Calculated properties

| Formula | Case | Method | Remark | Result |
|---|---|---|---|---|
| amorphous GaZnO_x (Ga/Zn = 5/1) | O atom (neighbours Ga at 1.83 Å (which has 4 O), Ga at 1.89 Å (5 O), Ga at 1.93 Å (3 O); 3.0 Å from the defect) at an O vacancy (charge 0; the missing O was bonded to 3 Ga; nearest metals Ga at 1.5 Å, Ga at 1.6 Å, Ga at 2.3 Å, Ga at 3.4 Å and Ga at 3.4 Å) | LAK on r2SCAN geometries | such values missed their lab check; a learned potential made the glass | quadrupole coupling C_Q of ¹⁷O 4.37 MHz; field-gradient asymmetry η 0.24 |
| amorphous InGaZnO_x (In/Ga/Zn molar ratio 1/4/1) | O atom (bonded to 2 Ga and 1 Zn; 2.70 Å from the defect) at an O vacancy holding one H (charge -1; as H on metal; the missing O was bonded to 2 Ga and 1 Zn; nearest metals Ga at 1.3 Å, Ga at 1.7 Å, Zn at 2.1 Å, Ga at 3.0 Å and Ga at 3.5 Å) | HSE06 on r2SCAN geometries | such values missed their lab check; a learned potential made the glass; metals trap two of the electrons, and in HSE06 such forms are almost never as stable as charge +1 | quadrupole coupling C_Q of ¹⁷O 3.58 MHz |
| amorphous InGaZnO_x (In/Ga/Zn molar ratio 3/2/1) | O atom (bonded to 1 In, 1 Ga and 2 Zn; to 1 In, 1 Ga and 1 Zn without the defect; 2.16 Å from the defect) at interstitial H (charge -1; as H on metal; nearest metals In at 1.8 Å, Ga at 2.0 Å, Zn at 2.0 Å, Ga at 2.8 Å and Ga at 3.1 Å) | LAK on r2SCAN geometries | such values missed their lab check; a learned potential made the glass; usually not the lowest form at this charge | quadrupole coupling C_Q of ¹⁷O 1.78 MHz |
| amorphous In-Ga-Zn oxide (In:Ga:Zn = 2:3:1) | O atom (bonded to 1 In and 3 Ga at 1.88 to 2.55 Å), defect-free, quenched sample 3 | HSE06 on r2SCAN geometries | such values missed their lab check; a learned potential made the glass | quadrupole coupling C_Q of ¹⁷O 4.74 MHz |
| amorphous InGaO_x (In/Ga = 1/2) | O atom (bonded to 2 In and 2 Ga at 1.85 to 2.21 Å), pristine, quenched model 5 | r²SCAN | such values missed their lab check; a learned potential made the glass | quadrupole coupling C_Q of ¹⁷O -2.03 MHz; field-gradient asymmetry η 0.63 |
| amorphous GaZnO_x (Ga/Zn = 2/1) | O atom (bonded to 2 Ga and 1 Zn; 3.05 Å from the defect) at an O vacancy holding one H (charge +1; as H on metal; the missing O was bonded to 2 Ga and 2 Zn; nearest metals Zn at 1.9 Å, Ga at 1.9 Å, Zn at 2.4 Å, Ga at 2.4 Å and Zn at 3.4 Å) | LAK on r2SCAN geometries | such values missed their lab check; a learned potential made the glass | quadrupole coupling C_Q of ¹⁷O 4.87 MHz |
| amorphous InZnO_x (In/Zn = 2/1) | O atom (bonded to 3 In and 1 Zn; 3.97 Å from the defect) at an O vacancy holding one H (charge -1; as H on metal; the missing O was bonded to 3 In; nearest metals In at 1.7 Å, In at 1.9 Å, In at 2.2 Å, In at 3.3 Å and In at 3.7 Å) | r²SCAN | such values missed their lab check; a learned potential made the glass; it may ionize in a larger cell; metals trap two of the electrons, and in HSE06 such forms are almost never as stable as charge +1; the sign means little, as η is near 1 | quadrupole coupling C_Q of ¹⁷O -3.47 MHz; field-gradient asymmetry η 1 |
| amorphous In-Ga oxide (In:Ga = 2:1) | O atom (bonded to 4 In; 3.03 Å from the defect) at an O vacancy with one H 4.3 Å away (charge -1; as H on metal; the missing O was bonded to 2 In and 1 Ga; the metals nearest to the vacant site are In at 1.8 Å, In at 2.0 Å, In at 2.2 Å, In at 2.3 Å and In at 3.8 Å) | HSE06 on r2SCAN geometries | such values missed their lab check; a learned potential made the glass; it may ionize in a larger cell; metals trap two of the electrons, and in HSE06 such forms are almost never as stable as charge +1 | quadrupole coupling C_Q of ¹⁷O 1.85 MHz |